First-principles data

Calculations on an In atom (bonded to 5 O; 3.42 Å from the defect) at interstitial H (charge +1; as a hydroxyl; nearest metals Zn at 2.4 Å, Zn at 2.5 Å, In at 2.6 Å, In at 2.8 Å and Ga at 3.3 Å) in a-InGaZnO₄ (cooling rate 3 K/ps) with r2SCAN (remark: such values missed their lab check, which had only other elements; a learned potential made the glass) yield a QCC C_Q for In-115 of -189 MHz and an EFG asymmetry parameter η of 0.41.